Calculated properties

With DD-PBE0 on HSE06 geometries, we obtain for a sulfur-vacancy complex (VSi–SSi) in Si-I (charge +1, spin 1/2, about Cs symmetry, nucleus: Si with 4 Si at 2.35 to 2.36 Å, 5.89 Å from the atom with the most spin) a net spin on the atom (in its Voronoi cell) of 0.015 electrons.
Calculations on the oxygen interstitial (O_{i}) in 4H-SiC [P6_3mc] (4H polytype, charge -1, spin 1/2, about Cs symmetry, nucleus: Si with 4 C at 1.87 to 1.89 Å, 2.73 Å from the atom with the most spin, mean of 2 alike) with r2SCAN on HSE06 geometries (remark: this charge is never the stable one; probably depends on the cell's size) yield a net spin on the atom (in its Voronoi cell) of 0.055 electrons.
With DD-PBE0 on HSE06 geometries, we obtain for C on N's site next to C on Si's site in β-Si3N4 [P63/m] (charge 0, spin 1/2, on the N site with 3 Si at a mean 1.73 Å, about Cs symmetry, nucleus: Si with 4 N at 1.72 to 1.77 Å, 4.03 Å from the atom with the most spin, mean of 2 alike) a net spin on the atom (in its Voronoi cell) of 0.003 electrons.
Calculations on silicon on the hafnium site (SiHf) in monoclinic HfO2 [P2_1/c] (charge +1, spin 1/2, about C1 symmetry, nucleus: Hf with 7 O at 2.05 to 2.23 Å, 2.19 Å from the atom with the most spin) with PBEsol on HSE06 geometries yield a net spin on the atom (in its Voronoi cell) of -0.004 electrons.